Computed values

Task: estimate the DFT-r2SCAN result for MoCrCoIr in Pmmm.
Answer: electric field gradient V$_{zz}$ at Ir 3.41 ×10²¹ V/m², EFG asymmetry parameter η at the Ir site 0.88, abs(C$_Q$) for Ir 67.4 MHz and highest nuclear quadrupole resonance frequency of iridium 37.8 MHz

Q: What does r²SCAN + spin-orbit coupling give for Ni$_4$RhPt in P4/mmm, #123?
A: The orbital contribution to the Rh magnetic moment with spins oriented along the c axis is 0.065 μ_B, the orbital contribution to the Pt magnetic moment with spins oriented along the c axis is 0.076 μ_B and the orbital contribution to the Rh magnetic moment with spins oriented along the a axis is 0.068 μ_B.